Computed values

crystal; case; method; remark; result
amorphous HfO2 with a surface F density of 6.7 nm⁻²; "reaction [C4H9S]* + MoCl5 → Cl* + [C4H9S]MoCl4 at a full inhibitor layer of butanethiol (bound by BuSH + F* → C4H9S* + HF; 4.2 per nm²), less one molecule per cell,, supercell area 1.19 nm², p_gas = 10 Pa"; transition-state theory on optB88-vdW//r2SCAN+rVV10; "not checked against measurements; from a constrained structure, not a true saddle; one patch of a glass that a learned potential made; the slab has a lower form; the top may be a constrained point on the way into the layer; with estimated vibrations"; "common logarithm of the net per-site reaction rate in s⁻¹ at 250 °C, competition from other reactions ignored 3.4; common logarithm of the net per-site reaction rate in s⁻¹ at 400 °C, competition from other reactions ignored 2.4; common logarithm of the net per-site reaction rate in s⁻¹ at 550 °C, competition from other reactions ignored 1.7"
amorphous SiO2 surface bearing 4.1 OH groups per nm²; "MoO2Cl2 adsorbed on a full inhibitor layer of (dimethylamino)dimethyl(octyl)silane (bound by SiMe2(nOct)(NMe2) + H* → SiC10H23* + C2H7N; 2.8 per nm²), supercell area 1.45 nm², p_gas = 10 Pa"; transition-state theory on r2SCAN+rVV10; "not checked against measurements; one patch of a glass that a learned potential made; the slab has a lower form; with estimated vibrations"; common logarithm of the fraction of sites occupied by the intact molecule at equilibrium at 400 °C, disregarding reactions -8.3
clean (0001) surface of ruthenium; "tricarbonyl(trimethylenemethane)ruthenium adsorbed on a full inhibitor layer of phenylphosphonic acid (bound by PhPO3H2 → PC6H6O3* + ½ H2; 1.9 per nm²), 1.57 nm² supercell"; rev-vdW-DF2//r2SCAN+rVV10; not checked against measurements; molecular adsorption energy (negative if bound) -0.55 eV
clean (110) surface of tungsten; "H2O adsorbed on a full inhibitor layer of methanethiol (bound by MeSH → CH3S* + ½ H2; 8.1 per nm²), 1.48 nm² supercell"; optB88-vdW//r2SCAN+rVV10; r2SCAN+rVV10 missed its lab check on layers' densities and losses; molecular adsorption energy (negative if bound) -0.28 eV
clean (111) surface of copper; "reaction Ru(PhEt)(Et-chd) → Ru(PhEt)* + Et-chd* (Ru(PhEt)(Et-chd) = (1-ethyl-1,4-cyclohexadiene)(ethylbenzene)ruthenium) at a full inhibitor layer of 3-hexyne (bound by hexyne → C6H9* + ½ H2; 2.7 per nm²), supercell area 1.48 nm², p_gas = 10 Pa"; transition-state theory on rev-vdW-DF2//r2SCAN+rVV10; "not checked against measurements; a surface atom is drawn up, over an unknown barrier; from a constrained structure, not a true saddle; the final products' energy is unknown; with estimated vibrations"; "common logarithm of the net per-site reaction rate in s⁻¹ at 150 °C, competition from other reactions ignored -37.2; common logarithm of the net per-site reaction rate in s⁻¹ at 250 °C, competition from other reactions ignored -30.0; common logarithm of the net per-site reaction rate in s⁻¹ at 350 °C, competition from other reactions ignored -25.0"
clean TiN(100); "reaction RuO4 → RuO3* + O* at a full inhibitor layer of iodoethane (bound by EtI → C2H5* + I*; 1.7 per nm²), less one molecule per cell,, 1.78 nm² supercell"; optB88-vdW//r2SCAN+rVV10; "not checked against measurements; its electronic state is in doubt; other bonds change too"; adsorbed-product state energy with respect to the isolated reactants -7.22 eV
amorphous RuO2 film on Ru(0001) bearing 3.8 OH/nm² (model of the native oxide on Ru); "reaction C4H9S* → C4H9* + S* at a full inhibitor layer of butanethiol (bound by BuSH + OH* → C4H9S* + H2O; 3.8 per nm²), 1.57 nm² supercell"; r2SCAN+rVV10; "its electronic state is in doubt; one patch of a glass that a learned potential made"; "net Bader charge of the reacting Ru atom at the TS 1.32 e; net Bader charge of the reacting C atom at the TS -0.16 e; net Bader charge of the reacting S atom at the TS -0.32 e"
amorphous Al2O3 with 7.2 OH per nm²; "MoO2Cl2 adsorbed on a full inhibitor layer of trimethoxy(phenyl)silane (bound by SiPh(OMe)3 + H* → SiC8H11O2* + CH4O; 1.8 per nm²), less one molecule per cell,, 1.11 nm² cell"; transition-state theory on HSE06-D3(BJ)//r2SCAN+rVV10; "not checked against measurements; one patch of a glass that a learned potential made; the slab has a lower form; with estimated vibrations"; "kB T² d ln k_des/dT for molecular desorption at 400 °C 1.55 eV; log10 k_des (k_des in s⁻¹) for desorption of the intact molecule at 250 °C 2.9; log10 k_des (k_des in s⁻¹) for desorption of the intact molecule at 400 °C 6.2; log10 k_des (k_des in s⁻¹) for desorption of the intact molecule at 550 °C 8.3"